Simulation summary

With r2SCAN on HSE06 geometries, we obtain for Ag_Si in β-silicon carbide (3C polytype, charge 0, spin 3/2, about Td symmetry, nucleus: Si with 4 C at 1.89 Å, 4.36 Å from the atom with the most spin, mean of 6 alike) (remark: the isotropic part lacks core polarization) an isotropic hyperfine constant a(²⁹Si) of 0.63 MHz and a silicon-29 dipolar hyperfine coupling constant (A∥ − A_iso)/2 of -0.11 MHz.